Computed values

We ran PET-OMat-S (machine-learned potential) on TiNb5N6 (titanium niobium nitride) [P-62m] and found that its E_form is -1.18 eV atom⁻¹.
We ran DFT-LDA on Ti5Mo3 [P4/mmm] and found that its E_form is -0.08 eV atom⁻¹.